With rev-vdW-DF2, we obtain for (CH$_{3}$)$_{3}$CNH$_{2}$ on Mo(110) with 5.3 preadsorbed I atoms per nm² (surface cell area 1.12 nm²) a d$_{min}$(N–Mo), adsorbate N to surface Mo of 2.42 Å, a maximum C–C bond distance in the adsorbate of 1.54 Å and a length of the C–N bond in the adsorbed state of 1.52 Å.